crystal	space group	theory	ionization energy [eV]
monoclinic Ca<sub>2</sub>V<sub>3</sub>O<sub>8</sub>(31-1) surface	C2/m, No. 12	r²SCAN	4.4